DFT results

Within r2SCAN meta-GGA, N_i near the SiO2/Si3N4 interface (5.6 Å deep in a-SiO2 from interface 1, coordination 1 O + 1 Si (q = 0), 1 O + 2 Si (q = -1)) (remark: one site in one model; shallow levels aren't counted) is found to have a stable charge state at the VBM of amorphous Si3N4 of 0.00 e and an equilibrium charge state at EF = EC in a-Si3N4 of -1 e.